bare monoclinic HfO2(-111), band of the antisymmetric Si-C stretch of CH3 bonded to Si (mixed with the rock of CH3 bonded to Si; skeletal bend at Si bonded to two C, N and O; one mode per cell) at the reacting site after the step SiMe2(NMe2)2 → SiMe2(NMe2)* + NMe2*, 1.3 nm² cell / DFT-PBEsol (remark: not checked against measurements; the product may have lower forms; rough, from few k-points) / absolute IR intensity A per cell (E ∥ surface, both directions summed) 110 km/mol
dangling bond of N3≡Ga• type near the SiO2 interface with both polar faces of Al0.25Ga0.75N, 0.6 Å into the Al0.25Ga0.75N from interface 1, the metal face, (0001), of Al0.25Ga0.75N against SiO2, total charge 0, reaction: among the atoms of Ga• + H2O, a step that breaks Ga-O and O-H and forms Al-O, Ga-H, Ga-O and Ga-O / RPBE (remark: one path at one site in one model; may include a change elsewhere in the stack; the reactants have a lower arrangement; not checked against measurements) / IS energy referenced to the separated reactants, neutral dangling bond and gas-phase H2O -0.51 eV
2H-aluminum nitride, Ca–H complex (Ca_Al–H_i), charge +1, spin 1/2, about C1 symmetry, nucleus: Ca with 5 N at 2.17 to 2.86 Å, part of the defect, 2.24 Å from the atom with the most spin / DD-PBE0 on HSE06 geometries (remark: the isotropic part lacks core polarization) / isotropic ⁴³Ca hyperfine coupling a -23.4 MHz / anisotropic ⁴³Ca hyperfine constant b (A∥ = a + 2b) -6.87 MHz
reaction AlH2(hfac)* → AlH(hfac)* + H* on Al/Cu-terminated η2-CuAl(001) (axes b < c < a), hfac: hexafluoroacetylacetonate / harmonic transition-state theory on optB88-vdW//rev-vdW-DF2 (remark: the same calculation in rev-vdW-DF2 missed its lab check on barriers) / log10 of the rate constant of the forward reaction in s⁻¹ at 200 °C 7.6 / log10 of the rate constant of the forward reaction in s⁻¹ at 300 °C 8.6 / log10 of the rate constant of the forward reaction in s⁻¹ at 400 °C 9.3 / lg(k_rev/s⁻¹) at 300 °C, site-normalised, unit coverages 8.5 / common logarithm of the reaction probability per molecule striking the surface from the gas at 300 °C 0.0
ordered Hf0.5Zr0.5O2 (Pc, no. 7), Mg–Ta complex (Mg_Hf–Ta_Hf), polar orthorhombic phase, Hf and Zr in alternate (001) planes, charge 0, spin 1/2, about C1 symmetry, nucleus: O with 1 Mg at 2.10 Å, 1 Hf at 2.27 Å and 1 Zr at 2.28 Å, with the most spin / DFT-HSE06 / isotropic part of the ¹⁷O hyperfine tensor -47.9 MHz / ¹⁷O dipolar hyperfine coupling T (A∥ = a_iso + 2T) -128 MHz / ¹⁷O quadrupolar coupling constant CQ -14.8 MHz / η 0.04 / spin density integrated over the atom's Voronoi cell 0.871 electrons / l = 0 projected spin population in the atom's PAW sphere 0.012 electrons
Al (aluminum) (Fm-3m, no. 225), Mo in solid solution / RPBE on r²SCAN geometries (remark: the same calculation in r2SCAN missed its lab check on differences between solutes) / equilibrium activation energy for diffusion by the vacancy mechanism, relative to its most stable site 2.70 eV
m-zirconia, Al–H complex (Al_Zr–H_i), charge +1, spin 1/2, about C1 symmetry, nucleus: Al with 6 O at 1.88 to 2.17 Å, part of the defect, 2.95 Å from the atom with the most spin / DFT-HSE06 (remark: a lower, rearranged state exists; the isotropic part lacks core polarization) / ²⁷Al Fermi contact coupling A_iso -1.44 MHz / ²⁷Al dipolar hyperfine coupling b (A∥ = a_iso + 2b) 0.55 MHz
4H-silicon carbide, Be–O complex (Be_Si–O_i), 4H polytype, charge -2, on the Si site with 4 C at 1.89 to 1.90 Å, atom: Be with 1 O at 1.53 Å and 3 C at 1.86 to 1.87 Å, part of the defect / r²SCAN ΔSCF (remark: such values missed their lab check, which had only other elements; functionals differ on Be's initial-state shifts) / initial-state component of the Be 1s XPS chemical shift, referenced to beryllium substituting for silicon in the -2 charge state -0.34 eV / final-state contribution to the Be 1s core-level shift relative to Be on the Si site in charge state -2 0.30 eV
amorphous In-Zn oxide (In:Zn = 2:1), O atom (bonded to 2 In and 1 Zn; 2.90 Å from the defect) at interstitial H (charge -1; as a hydroxyl; nearest metals In at 2.4 Å, In at 2.5 Å, Zn at 2.6 Å, In at 2.7 Å and In at 2.8 Å) / LAK on r²SCAN geometries (remark: such values missed their lab check; a learned potential made the glass; it may ionize in a larger cell; metals trap two of the electrons, and in HSE06 such forms are almost never as stable as charge +1; includes a lasting rearrangement of the glass) / oxygen-17 quadrupolar coupling C_Q 4.19 MHz
perovskite SrHfO3 with 1 La_Sr and 1 Li_Sr substitutions in 8 formula units, lowest arrangement found, stress-free, space group Pm, pseudocubic axes a ≤ b ≤ c / DFT (LDA) (remark: the same calculation in r2SCAN+rVV10 missed its lab check) / polar soft-mode frequency ωSM along a 91 cm⁻¹ / soft TO mode frequency for E ∥ b 185 cm⁻¹ / wavenumber of the soft transverse optical phonon polarised along c 238 cm⁻¹ / soft-mode fraction of the ionic dielectric tensor component ε_ion,aa 0.23 / b-axis soft-mode contribution normalized to the b-axis ionic dielectric constant 0.19 / ratio of the soft-mode dielectric strength to the ionic permittivity along c 0.11
Ge(100)-(2×1), with one Cl on each dimer atom, etch step (*Ge)2GeCl2 + H2O(g) → (*Ge)GeCl2(OH) + *GeH (H2O breaking the Ge-Ge back bond; once the site has reacted with 1 Cl2), 1.28 nm² cell / r²SCAN+rVV10 (remark: includes the strain of a crowded layer; the saddle covers only a later part of the step) / Ge-O distance at the transition state (a bond that the reaction forms) 1.84 Å / Ge-H distance at the transition state (a bond that the reaction forms) 1.73 Å / scissile O–H bond length in the transition structure 1.30 angstrom / TS bond distance of the Ge–Ge bond cleaved in the reaction 3.96 angstrom / TS imag. freq. (lower limit) 864 cm⁻¹
methylated silica glass (SiCOH) with equal numbers of methyl groups and Si atoms (simulation cell Si22C22O33H66), one Cl2 molecule, at one cell's bottleneck, centred 1.17 Å from the nearest atom of the undisturbed glass, closest contact Cl to H 2.51 Å / r²SCAN+rVV10 (remark: not checked against measurements; the glass is a bond-switching model; for the intact gas, which may also react with the glass; one of the path's saddles is unconfirmed, so the barrier may be too low; the top is approximate, as no saddle converged) / permeation barrier (highest point on the lowest-barrier path through the glass, relative to the free gas) 0.35 eV / diffusion energy barrier ΔE_diff (top of the easiest pathway through the glass, with the lowest-energy site as zero) 0.85 eV / zero-point vibrational energy correction to the permeation barrier height 0.03 eV